r2SCAN run on Ti3VO6 [Pm] finished: D(E) averaged from about 0.4 eV below to about 0.4 eV above E_F = 0.348 states/eV per atom, spin polarisation near the Fermi level = -19.45 %, highest spin moment of any atom = 1.234 μ_B
r²SCAN+rVV10 run on Ba3YSb3 [C2/c, #15], substitutional hafnium impurity at the yttrium site (Hf_Y), substituted fraction x = 1/4 finished: computed largest spacing between adjacent energy levels near the Fermi level = 0.409 eV, computed ε(lowest unoccupied) − ε(highest occupied) = 0.000 eV
MACE-MPA-0 (machine-learned potential) run on Ba3Ga2Si4 [C2/m], Cu substituting for Ga, 1 in 6 finished: substitution energy = 0.0 eV
WC run on Li2O [Fm-3m], H substituting for O, 1 in 16 finished: total magnetization of the cell = 0.926 μ_B, highest spin moment of any atom = 0.015 μ_B
vdW-DF-cx+SOC run on PuNiC2 [Amm2, #38], (010) slab, 4.5 Å thick layer (remark: doubtful: it includes the strain energy of another functional's geometry) finished: specific surface energy = 2.4 J/m²
HSE06 run on Cd5ZnSe3Te3 [P3m1, #156], neutral tellurium vacancy (V_Te) (site 1 of 3), 36-atom supercell finished: computed largest spacing between adjacent energy levels near the Fermi level = 1.128 eV, computed ε(lowest unoccupied) − ε(highest occupied) = 1.128 eV
PBEsol run on GeSi2C2Sn [Pmm2, #25], substitutional boron impurity at the carbon site (B_C) (next to 4 Si), substituted fraction x = 1/8 finished: D(E) averaged from about 0.4 eV below to about 0.4 eV above E_F = 0.162 states/eV per atom
r2SCAN run on SrCa2Pt9 [C2/m, #12] finished: D(E) averaged from about 0.4 eV below to about 0.4 eV above E_F = 0.535 states/eV per atom
PBEsol run on Ba3Hf2ZrO9 [P-3m1, #164] finished: computed largest spacing between adjacent energy levels near the Fermi level = 3.426 eV, computed ε(lowest unoccupied) − ε(highest occupied) = 3.426 eV
optPBE-vdW run on Mg3Al [Fmmm, #69] finished: cell volume per atom = 21 Å³ per atom
PBEsol run on Sc4PtZn2Ga [R-3m, #166], substitutional lutetium impurity at the scandium site (Lu_Sc) (8-fold site), substituted fraction x = 1/16 finished: substitution energy = 0.2 eV
r2SCAN run on KPtO6I [P312, #149], (11-20) slab, 10.4 Å thick layer finished: CBM depth below vacuum = 5.4 eV